{"formula": "loss of one H atom from adsorbed CH2C(O)CHC(CH2)O to the Rh(111) surface, leaving CH2C(O)CHC(CH)O* and H*, at an iodine precoverage of 3.0 atoms per nm²", "case": "in-plane cell area 1.01 nm²", "xc": "optB88-vdW//rev-vdW-DF2", "remark": "the same calculation in rev-vdW-DF2 missed its lab check on clean surfaces' barriers", "activation energy (E_a) relative to the adsorbed reactant state [eV]": 1.12, "activation energy of the reverse reaction from the separately adsorbed products [eV]": 0.65, "transition-state destabilisation relative to the clean surface, both energies referenced to the gas (positive = less stable) [eV]": 0.17}
{"formula": "breakdown of CH2C(C)C(C)CHCHCC already adsorbed on ruthenium (0001) into CH2C(C)C(C)CHCHC* and adsorbed C", "xc": "r2SCAN+rVV10//rev-vdW-DF2", "remark": "the same calculation in rev-vdW-DF2 missed its lab check", "activation energy (E_a) relative to the adsorbed reactant state [eV]": 0.99}
{"formula": "dissociation step *BH2OH → *BH2 + *OH on the (321) facet of Mo", "xc": "r2SCAN+rVV10//rev-vdW-DF2", "remark": "the same calculation in rev-vdW-DF2 missed its lab check", "activation energy (E_a) relative to the adsorbed reactant state [eV]": 0.31, "transition-state energy relative to the gas-phase reactant [eV]": -2.04}
{"formula": "the reaction AlCl4* → AlCl3* + Cl* on Al/Ni-terminated NiAl(110)", "xc": "RPBE//rev-vdW-DF2", "activation energy (E_a) relative to the adsorbed reactant state [eV]": 1.00}